Computed values

According to r²SCAN+rVV10, Hf3Sn2Se8 (No. 166) has a magnetic moment of 0.0 μB/atom.
At the PBE level, UNb3B6 (No. 160) shows a magnetic moment of 0.0 μB/atom.
According to r2SCAN, PNH3Cl3 (No. 8) has a magnetic moment of 0.0 μB/atom.
According to HSEsol, Ba3SnS5 (I4/mcm) has a magnetic moment of 0.0 μB/atom.